Simulation summary

According to HSE06-D3(BJ)//r2SCAN+rVV10, the ligand transfer F* + SiHCl(CH3)2 → Cl* + SiHF(CH3)2, which hands Cl to a top Pb atom (originally bonded to 7 F) on β-PbF2(111) (1.35 nm² cell) (remark: not checked against measurements) has a ΔE_min of the bound states found relative to the separated reactants of -1.26 eV. According to r2SCAN+rVV10, defective SrHfO₃ in the perovskite structure with 1 O vacancy and 2 Hf-site Er per 8 f.u. (min-energy config. found, stress = 0, SG Pm) (remark: not checked against measurements) has a Δr_max(O) from the ideal site of 0.68 Å. According to rev-vdW-DF2, an ordered monolayer of the carboxylic acid C9H18O2 (R-COOH → RCOO* + H*, R = octyl, H* on a surface anion) on bare tetragonal SrTiO3(001), TiO2-ended (1-molecule cell, 3.3 molecules/nm²) has a count of tail torsion angles in the gauche state of 0 per cell, a number of adsorbate–surface bonds averaged over the molecules of 2 per molecule and an average length of the bonds between the molecule's oxygen and surface titanium of 2.06 Å. At the r2SCAN level, substitutional Be on the Ga site at a pure-edge threading dislocation (b = a) in GaN (space group #186) (Burgers vector 1/3⟨11-20⟩, line along [0001], glide plane (1-100), core structure: 8 ring, one defect per 10.4 Å of line) (remark: this method missed its lab check in Si) shows a defect–dislocation binding energy for q = -1, positive for attraction of 1.75 eV. At the HSE06 level, tetragonal (P42/nmc) HfO2 with La on 6.25% of the cation sites and compensating vacancies on 1.56% of the O sites, with the dopants filling adjacent cation planes in turn, normal to the polar phase's c axis (stress-free, Hf30La2O63 cell) (remark: not checked against measurements; the tetragonal cell is distorted, and is tetragonal only on average) shows a min(a_pc, b_pc, c_pc) of 5.111 Å, a middle pseudocubic lattice parameter of 5.118 Å and a longest cell edge in the pseudocubic setting of 5.177 Å. According to r2SCAN, a near-interface arsenic vacancy at the Al₂O₃/In₀.₅Ga₀.₅As(001) interface with cation termination (IF 1, upper cation-terminated (001) In₀.₅Ga₀.₅As face against Al₂O₃, depth 7.9 Å in In₀.₅Ga₀.₅As, NN: 2 Ga, 2 In) (remark: one site in one model; the defect moves or rebonds away from this site; not converged with the cell's size; the same calculation in HSE06 missed its lab check) has an effective Hubbard correlation energy U of the defect at charge -2 of -0.07 eV. According to harmonic transition-state theory on optB88-vdW//rev-vdW-DF2, CH₃CHCH₂(ads) → CH₃CHCH(ads) + H(ads) on CoSi₂(111) (Si termination, Si precoverage 16.1 nm⁻²) (1.12 nm² of surface per periodic cell) (remark: the same calculation in rev-vdW-DF2 missed its lab check on clean surfaces' barriers; the barrier may be too high, as the path starts above the reactants' lowest state) has a log10 of the rate constant of the forward reaction in s⁻¹ at 200 °C of -2.0, a log10 of the rate constant of the forward reaction in s⁻¹ at 300 °C of 0.9, a log10 of the rate constant of the forward reaction in s⁻¹ at 400 °C of 2.9, a log10 of the reverse rate constant in s⁻¹ at 300 °C, per site at unit coverages of 0.6 and a log10 of the reaction probability per gas-surface collision at 300 °C of -6.9. At the HSE06 on r2SCAN geometries level, an O atom (bonded to 3 In and 1 Zn at 2.02 to 2.34 Å) in a-In-Zn-O (cation ratio In:Zn = 2:1) (defect-free quenched configuration #6) (remark: such values missed their lab check; a learned potential made the glass) shows a ¹⁷O NMR quadrupolar coupling parameter C_Q of 5.34 MHz.